Calculated properties

DFT-r2SCAN predicts that Ca2Ta2O7 (Fd-3m) has a Fröhlich coupling α of the electrons of 2.50, a binding of the electrons' large polaron of 200.0 meV, a mass of the electrons' large polaron of 1.310 mₑ, a Fröhlich coupling α of the holes of 4.25, a binding of the holes' large polaron of 349.0 meV and a mass of the holes' large polaron of 7.218 mₑ.

r2SCAN+rVV10 gives KSH (P21/m) a Fröhlich coupling α of the electrons of 2.78, a binding of the electrons' large polaron of 72.2 meV, a mass of the electrons' large polaron of 0.751 mₑ, a Fröhlich coupling α of the holes of 5.19, a binding of the holes' large polaron of 140.9 meV and a mass of the holes' large polaron of 9.018 mₑ.

DFT-r2SCAN predicts that α-SrTa₂O₆ has a Fröhlich coupling α of the electrons of 3.17, a binding of the electrons' large polaron of 245.8 meV, a mass of the electrons' large polaron of 2.669 mₑ, a Fröhlich coupling α of the holes of 7.82, an electronic permittivity behind the polarons of 4.47 and a static permittivity behind the polarons of 46.3.

DFT-r2SCAN predicts that CdCrO₄ (I4₁/a) has a Fröhlich coupling α of the electrons of 3.42, a binding of the electrons' large polaron of 152.0 meV, a Fröhlich coupling α of the holes of 3.82, a binding of the holes' large polaron of 171.1 meV, a mass of the holes' large polaron of 5.214 mₑ and an electronic permittivity behind the polarons of 4.94.